Within DFT (r2SCAN), a (100)-oriented slab of NiSiSe (approximately 8 Å thick, with S on the outermost Se sites) (remark: doubtful: the gap is so narrow that the bands may be crossed or inverted) is found to have a calculated band gap of 0.12 eV. In experiments on bulk Co (P63/mmc), the band gap is 0 eV (a metal, no gap). Within hybrid DFT (HSE06), the (11-20) facet of cobalt (Co) (P6/mmm) (9.7 Å thick layer) is found to have a calculated band gap of 0.00 eV. Within MS-PBEl, TaNb2 (I4/mmm) is found to have a calculated band gap of 0.00 eV. Within hybrid DFT (HSE06), the LaNi2SbN (100) surface (Cmcm) (3.8 Å thick layer) is found to have a calculated band gap of 0.00 eV. Within DFT (PBEsol), the (010) surface of Pd5NiGeSi2 (Amm2) (16.9 Å film) is found to have a calculated band gap of 0.00 eV. Within hybrid DFT (HSE06), the (11-20) surface of TiCuAl (P-6m2) (4.2 Å film) is found to have a calculated band gap of 0.00 eV. Within DFT (r2SCAN), the BaCaSi (010) surface (Pnma) (10.0 Å thick layer) is found to have a calculated band gap of 0.54 eV. Au3AgCu2 (P4/mmm) was studied in hybrid DFT (HSE06), where its calculated band gap equals 0.00 eV. As measured, bulk Al2S3 (α, P61) has a band gap of 4.1 eV (300 K). The (100) facet of aluminum sulfide (Al2S3) (C2/m) (7.4 Å thick layer) was studied in GW (G0W0 from r2SCAN), where its calculated band gap equals 3.75 eV. Within hybrid DFT (HSE06), TaSn2 (I4/mcm) is found to have a calculated band gap of 0.00 eV. the ordered Cs0.5K0.5NaTe (10-10) surface (P-3m1) (13.9 Å thick layer) was studied in hybrid DFT (HSE06), where its calculated band gap equals 1.98 eV. Within hybrid DFT (HSE06), MgLaRu (P-62m) is found to have a calculated band gap of 0.00 eV.